DFT results

When PdNi5Al6 (C2/m, No. 12) (-0.75% biaxial strain in the (010) plane) is calculated with PBEsol, the longest Ni bond length in the first coordination shell is 2.528 Å and the strain perpendicular to the (010) plane is 1.130 %.

When Al3Nb3N8 (Pm, No. 6) is calculated with SevenNet-l3i5 (machine-learned potential), the lowest optical phonon frequency at Γ (imaginary shown as negative) is 87.83 1/cm.

When RbLaS2 (R-3m, No. 166) (+2.4% biaxial strain in the (10-10) plane) is calculated with r2SCAN, the energy difference ΔE with respect to the unstrained lattice is 8.054 meV per atom and the mean biaxial stress (tension positive) is 1.684 GPa.

We ran HSE06@PBE on BiCl3 (C2/m, No. 12) (on the lattice of BiBr3) and found that its calculated bandgap is 4.0 eV.

When GaAlBN3 (P3m1, No. 156) is calculated with LAK, the electron band mass is 0.36 mₑ.

When BaPbZr2S6 (P4/mmm, No. 123) is calculated with MACE-MPA-0 (machine-learned potential), the volume is 25 Å3/atom.

We ran r2SCAN on a 2D sheet of As2Se3 (+1.6% uniaxial strain along a shortest lattice vector) (remark: doubtful: it relaxed to a cell whose proportions differ from the given one's by over 8%) and found that its IP is 5.8 eV.

We ran r2SCAN on La2ScTiO6 (I4/m, No. 87) and found that its Fermi-level density of states is 0.378 states/eV per atom, its spin polarisation near the Fermi level is 93.31 % and its largest single-site spin moment (m_max) is 0.513 μB.